[r2SCAN+rVV10] wurtzite GaN with In on 41.7% of the cation sites, stress-free, one quasi-random Ga28In20N48 cell, uniform polarization reversal through the layered hexagonal structure (remark: this method missed its lab check; real films switch at far lower fields): theoretical intrinsic coercivity from the steepest slope of the polarization-reversal path, forward = 35.0 MV/cm, E_c (intrinsic, max. path slope, backward) = 35.2 MV/cm
[PBEsol] Hf0.5Zr0.5O2 (polar orthorhombic Pca2₁) doped with Sb on 12.5% of the cation sublattice and charge-balanced by vacancies on 3.12% of O sites, zero external stress, one special quasi-random Hf14Zr14Sb4O62 cell, domain-wall-free switching with interchange of the spacer and polar layers (remark: the same calculation in r2SCAN+rVV10 missed its lab check; real films switch at far lower fields): theoretical intrinsic coercivity from the steepest slope of the polarization-reversal path, forward = 10.1 MV/cm, E_c (intrinsic, max. path slope, backward) = 3.5 MV/cm
[PBEsol] ZrO2 (polar orthorhombic Pca2₁) doped with Al on 6.25% of the cation sublattice and charge-balanced by vacancies on 1.56% of O sites, biaxially strained (+1%) (111) film, single Zr30Al2O63 SQS, coherent polarization reversal by exchange of the polar and nonpolar spacer layers (remark: the same calculation in r2SCAN+rVV10 missed its lab check; real films switch at far lower fields): theoretical intrinsic coercivity from the steepest slope of the polarization-reversal path, forward = 5.1 MV/cm, E_c (intrinsic, max. path slope, backward) = 2.1 MV/cm
[LDA] Hf0.5Zr0.5O2 (polar orthorhombic Pca2₁) doped with Ga on 6.25% of the cation sublattice and charge-balanced by vacancies on 1.56% of O sites, (001) epitaxial film, biaxial strain of +1%, alloy modelled by one Hf15Zr15Ga2O63 SQS, spatially uniform switching by oxygen transit through the metal planes, via Pbcm (remark: the same calculation in r2SCAN+rVV10 missed its lab check; real films switch at far lower fields): theoretical intrinsic coercivity from the steepest slope of the polarization-reversal path, forward = 17.4 MV/cm, E_c (intrinsic, max. path slope, backward) = 15.6 MV/cm
[r²SCAN] HfO2 (polar orthorhombic Pca2₁) doped with Mg on 3.12% of the cation sublattice and charge-balanced by vacancies on 1.56% of O sites, biaxially strained (-3%) (001) film, single Hf31MgO63 SQS, coherent polarization reversal by exchange of the polar and nonpolar spacer layers (remark: the same calculation in r2SCAN+rVV10 missed its lab check; real films switch at far lower fields): theoretical intrinsic coercivity from the steepest slope of the polarization-reversal path, forward = 17.5 MV/cm, E_c (intrinsic, max. path slope, backward) = 15.8 MV/cm
[LDA] ZrO2 (polar orthorhombic Pca2₁) doped with Gd on 6.25% of the cation sublattice and charge-balanced by vacancies on 1.56% of O sites, (001) epitaxial film, biaxial strain of 0%, alloy modelled by one Zr30Gd2O63 SQS, spatially uniform switching by oxygen transit through the metal planes, via Pbcm (remark: the same calculation in r2SCAN+rVV10 missed its lab check; real films switch at far lower fields): theoretical intrinsic coercivity from the steepest slope of the polarization-reversal path, forward = 17.0 MV/cm, E_c (intrinsic, max. path slope, backward) = 15.2 MV/cm
[r²SCAN] HfO2 (polar orthorhombic Pca2₁) doped with Ca on 3.12% of the cation sublattice and charge-balanced by vacancies on 1.56% of O sites, biaxially strained (0%) (001) film, single Hf31CaO63 SQS, coherent polarization reversal by exchange of the polar and nonpolar spacer layers (remark: the same calculation in r2SCAN+rVV10 missed its lab check; real films switch at far lower fields): theoretical intrinsic coercivity from the steepest slope of the polarization-reversal path, forward = 27.3 MV/cm, E_c (intrinsic, max. path slope, backward) = 18.9 MV/cm
[PBEsol] ZrO2 (polar orthorhombic Pca2₁) doped with Mg on 3.12% of the cation sublattice and charge-balanced by vacancies on 1.56% of O sites, biaxially strained (+2%) (001) film, single Zr31MgO63 SQS, coherent polarization reversal by exchange of the polar and nonpolar spacer layers (remark: the same calculation in r2SCAN+rVV10 missed its lab check; real films switch at far lower fields): theoretical intrinsic coercivity from the steepest slope of the polarization-reversal path, forward = 32.3 MV/cm, E_c (intrinsic, max. path slope, backward) = 23.3 MV/cm
[r²SCAN] polar o-ZrO2 co-doped on the cation sublattice with Y (6.25%) and Nb (6.25%), (001) thin film, in-plane biaxial strain 0%, one Zr28Y2Nb2O64 quasirandom supercell, homogeneous ferroelectric switching with the path passing through the tetragonal polymorph (remark: the same calculation in r2SCAN+rVV10 missed its lab check; real films switch at far lower fields): theoretical intrinsic coercivity from the steepest slope of the polarization-reversal path, forward = 8.5 MV/cm, E_c (intrinsic, max. path slope, backward) = 7.8 MV/cm
[r2SCAN+rVV10] ZrO2 (polar orthorhombic Pca2₁) doped with Y on 6.25% of the cation sublattice and charge-balanced by vacancies on 1.56% of O sites, (001) epitaxial film, biaxial strain of -1%, alloy modelled by one Zr30Y2O63 SQS, spatially uniform switching by oxygen transit through the metal planes, via Pbcm (remark: this method missed its lab check; real films switch at far lower fields): theoretical intrinsic coercivity from the steepest slope of the polarization-reversal path, forward = 15.5 MV/cm, E_c (intrinsic, max. path slope, backward) = 14.4 MV/cm
[PBEsol] Hf0.5Zr0.5O2 (polar orthorhombic Pca2₁) doped with Mg on 3.12% of the cation sublattice and charge-balanced by vacancies on 1.56% of O sites, biaxially strained (0%) (111) film, single Zr16Hf15MgO63 SQS, coherent polarization reversal by exchange of the polar and nonpolar spacer layers (remark: the same calculation in r2SCAN+rVV10 missed its lab check; real films switch at far lower fields): theoretical intrinsic coercivity from the steepest slope of the polarization-reversal path, forward = 11.5 MV/cm, E_c (intrinsic, max. path slope, backward) = 10.1 MV/cm
[r2SCAN+rVV10] ZrO2 (polar orthorhombic Pca2₁) doped with Sc on 6.25% of the cation sublattice and charge-balanced by vacancies on 1.56% of O sites, (001) thin film, in-plane biaxial strain +1%, one Zr30Sc2O63 quasirandom supercell, homogeneous ferroelectric switching with the path passing through the tetragonal polymorph (remark: this method missed its lab check; real films switch at far lower fields): theoretical intrinsic coercivity from the steepest slope of the polarization-reversal path, forward = 8.4 MV/cm, E_c (intrinsic, max. path slope, backward) = 7.7 MV/cm
[r²SCAN] polar orthorhombic (Pca21) ZrO2 with Y on 6.25% of the cation sites, compensating vacancies on 1.56% of the O sites and uncompensated vacancies on 3.12% of the O sites, stress-free, one quasi-random Zr30Y2O61 cell, uniform polarization reversal with oxygen crossing the cation planes, through Pbcm (remark: the same calculation in r2SCAN+rVV10 missed its lab check; real films switch at far lower fields): theoretical intrinsic coercivity from the steepest slope of the polarization-reversal path, forward = 14.9 MV/cm, E_c (intrinsic, max. path slope, backward) = 13.0 MV/cm
[r2SCAN+rVV10] polar o-HfO2 co-doped on the cation sublattice with La (3.12%) and Nb (3.12%), cell relaxed to zero stress, single Hf30LaNbO64 SQS, all units switched together through Pbcm, oxygen penetrating the cation planes (remark: this method missed its lab check; real films switch at far lower fields): theoretical intrinsic coercivity from the steepest slope of the polarization-reversal path, forward = 17.8 MV/cm, E_c (intrinsic, max. path slope, backward) = 18.2 MV/cm
[LDA] polar orthorhombic (Pca21) HfO2 with Sr on 3.12% of the cation sites and compensating vacancies on 1.56% of the O sites, (111) film at -1% biaxial strain, one quasi-random Hf31SrO63 cell, uniform polarization reversal through the tetragonal structure (remark: the same calculation in r2SCAN+rVV10 missed its lab check; the tetragonal structure is distorted; real films switch at far lower fields): theoretical intrinsic coercivity from the steepest slope of the polarization-reversal path, forward = 21.9 MV/cm, E_c (intrinsic, max. path slope, backward) = 16.8 MV/cm
[r²SCAN] polar orthorhombic ZrO2 whose cation sites are 3.12% Ga and 3.12% Sc, with 1.56% of the O sites vacant to compensate, zero external stress, one special quasi-random Zr30GaScO63 cell, domain-wall-free switching with interchange of the spacer and polar layers (remark: the same calculation in r2SCAN+rVV10 missed its lab check; real films switch at far lower fields): theoretical intrinsic coercivity from the steepest slope of the polarization-reversal path, forward = 6.8 MV/cm, E_c (intrinsic, max. path slope, backward) = 5.0 MV/cm